EuSrSb2As2 [Pm]
functional: DFT (PBEsol)
remark: doubtful
spin polarisation near the Fermi level: 65.70 %

Mg2Sc2Cu3Zn [P-4m2]
functional: HSE12s
density of states within about 0.2 eV of the Fermi level: 0.567 states/eV per atom